First-principles data

According to DFT (r2SCAN), trigonal Sr2CdZnO2Se2 in P3m1 has an elastic constant C13 of 39.90 GPa, an elastic constant C33 of 82.45 GPa, an elastic constant C44 of 28.29 GPa, a Poisson's ratio (Hill average) of 0.300, a longitudinal speed of sound in a polycrystal of 4.330 km/s and a transverse speed of sound in a polycrystal of 2.313 km/s.
According to DFT-PBEsol, La2FeIr4Sn3 in P-4m2 (on the lattice of La2FeIr4Ge3) has an elastic constant C13 of 240.4 GPa, an elastic constant C33 of 343.5 GPa, an elastic constant C44 of 44.82 GPa, a largest spin moment on one atom of 2.414 μB, a Poisson's ratio (Hill average) of 0.415 and a longitudinal speed of sound in a polycrystal of 4.815 km/s.
At the rVV10 level, rhombohedral WS2 in R-3m shows an elastic constant C13 of 19.96 GPa, an elastic constant C33 of 67.38 GPa, an elastic constant C44 of 14.91 GPa and a Poisson's ratio (Hill average) of 0.214.
At the DFT (LDA) level, tetragonal ordered In0.5Ga0.5Sb in P4/mmm shows an elastic constant C13 of 28.30 GPa, an elastic constant C33 of 127.5 GPa, an elastic constant C44 of 7.87 GPa and a Poisson's ratio (Hill average) of 0.372.
At the DFT-PBEsol level, trigonal SrCa2As2 in P-3m1 shows an elastic constant C13 of 28.67 GPa, an elastic constant C33 of 44.15 GPa, an elastic constant C44 of 32.47 GPa, a Poisson's ratio (Hill average) of 0.268, a longitudinal speed of sound in a polycrystal of 4.384 km/s and a transverse speed of sound in a polycrystal of 2.469 km/s.
At the DFT-PBEsol level, hexagonal TiS in P-6m2 shows an elastic constant C13 of 101.1 GPa, an elastic constant C33 of 353.4 GPa, an elastic constant C44 of 160.4 GPa, a Poisson's ratio (Hill average) of 0.211, a longitudinal speed of sound in a polycrystal of 8.125 km/s and a transverse speed of sound in a polycrystal of 4.919 km/s.
At the DFT (LDA) level, CaCoNiSn2 in I-4m2 shows an elastic constant C13 of 83.22 GPa, an elastic constant C33 of 135.6 GPa, an elastic constant C44 of 15.25 GPa, a largest spin moment on one atom of 0.471 μB, a magnetocrystalline anisotropy (positive for an easy axis) of 0.011 meV/atom and a magnetocrystalline anisotropy per volume (positive for an easy axis) of 0.094 MJ/m³.
At the DFT-PBEsol level, trigonal RbNaPb2P2 in P3m1 shows an elastic constant C13 of 15.73 GPa, an elastic constant C33 of 29.35 GPa, an elastic constant C44 of 12.52 GPa, a Poisson's ratio (Hill average) of 0.257, a longitudinal speed of sound in a polycrystal of 2.835 km/s and a transverse speed of sound in a polycrystal of 1.621 km/s.
At the r2SCAN+D3(BJ) level, tetragonal FeBr4 in I-42m shows an elastic constant C13 of 11.43 GPa, an elastic constant C33 of 17.63 GPa, an elastic constant C44 of 3.63 GPa, a largest spin moment on one atom of 3.540 μB and a Poisson's ratio (Hill average) of 0.386.
According to HSE12, tetragonal HfTiNbPb in P4mm has an elastic constant C13 of 89.77 GPa, an elastic constant C33 of 194.1 GPa, an elastic constant C44 of 72.17 GPa, a Poisson's ratio (Hill average) of 0.301, a longitudinal speed of sound in a polycrystal of 4.356 km/s and a transverse speed of sound in a polycrystal of 2.324 km/s.
According to DFT (LDA), tetragonal Mn4Co3Fe in P4/mmm has an elastic constant C13 of 215.9 GPa, an elastic constant C33 of 327.5 GPa, an elastic constant C44 of 160.8 GPa, a largest spin moment on one atom of 2.548 μB, a magnetocrystalline anisotropy (positive for an easy axis) of -0.008 meV/atom and a magnetocrystalline anisotropy per volume (positive for an easy axis) of -0.129 MJ/m³.
According to DFT (r2SCAN), tetragonal LuZrN2 in P4/mmm has an elastic constant C13 of 97.70 GPa, an elastic constant C33 of 484.9 GPa, an elastic constant C44 of 159.0 GPa, a Poisson's ratio (Hill average) of 0.201, a longitudinal speed of sound in a polycrystal of 6.835 km/s and a transverse speed of sound in a polycrystal of 4.182 km/s.